Computed values

- tetragonal Nb<sub>3</sub>W<sub>2</sub>V (space group P4/mmm, No. 123): SevenNet-0 (machine-learned potential) ΔE<sub>f</sub> -0.08 eV atom⁻¹